Simulation summary

Formula; Space group; Theory; Volume [Å³ per atom]
Zn3Ge3P3SbAs2; Cm; r²SCAN; 22.3